Computed values

Calculations on an N dangling bond (backed by three Si) near the interface of Si3N4 on Si(111) (5.2 Å into the amorphous Si3N4 from interface 1, total charge 0, reaction: N-H + H′2 → N-H′ + HH′) with r2SCAN+rVV10 (remark: one path at one site in one model; not checked against measurements) yield a ΔEIS relative to a lone neutral passivated DB and H2 gas of 0.51 eV, a transition-state energy ETS referenced to the isolated neutral passivated dangling bond and H2(g) of 2.02 eV and a final-state energy EFS measured from the neutral passivated site and gas-phase H2 at infinite separation of 0.51 eV.
With HSE06+D3(BJ), we obtain for an O dangling bond (backed by two Al) near the interface of amorphous Al2O3 on monolayer MoS2 (1.7 Å into the amorphous Al2O3 from interface 1, total charge 0, reaction: O-H + H′2 → O-H′ + HH′) (remark: one path at one site in one model; an end point may not be fully relaxed; the path dips below its start; not checked against measurements) a ΔEIS relative to a lone neutral passivated DB and H2 gas of 0.11 eV.
With r2SCAN+rVV10, we obtain for a Ge dangling bond (backed by two Si and one Ge) near the interface of SiO2 on relaxed Si0.5Ge0.5(001) (0.5 Å into the Si0.5Ge0.5 from interface 2, total charge 0, reaction: Ge-H + H′2 → Ge-H′ + HH′) (remark: one path at one site in one model; the same calculation in HSE06 missed its lab check) a ΔEIS relative to a lone neutral passivated DB and H2 gas of 0.16 eV, a transition-state energy ETS referenced to the isolated neutral passivated dangling bond and H2(g) of 2.30 eV and a final-state energy EFS measured from the neutral passivated site and gas-phase H2 at infinite separation of 0.16 eV.
Calculations on a Si dangling bond (backed by three Si, a centre of the Pb family) near the interface of SiO2 on Si0.75Ge0.25(110) pseudomorphic to Si (0.7 Å into the Si0.75Ge0.25 from interface 2, total charge 0, reaction: Si-H + H′2 → Si-H′ + HH′) with RPBE (remark: one path at one site in one model; the same calculation in HSE06 missed its lab check) yield a ΔEIS relative to a lone neutral passivated DB and H2 gas of 1.02 eV, a transition-state energy ETS referenced to the isolated neutral passivated dangling bond and H2(g) of 3.23 eV and a final-state energy EFS measured from the neutral passivated site and gas-phase H2 at infinite separation of 1.02 eV.
Calculations on a Si dangling bond (backed by two O and one Si) near the interface of SiO2 on Si(111) (1.4 Å into the amorphous SiO2 from interface 1, total charge 0, reaction: Si-H + H′2 → Si-H′ + HH′) with HSE06 (remark: one path at one site in one model; this method missed its lab check) yield a ΔEIS relative to a lone neutral passivated DB and H2 gas of 0.19 eV, a transition-state energy ETS referenced to the isolated neutral passivated dangling bond and H2(g) of 2.23 eV and a final-state energy EFS measured from the neutral passivated site and gas-phase H2 at infinite separation of 0.19 eV.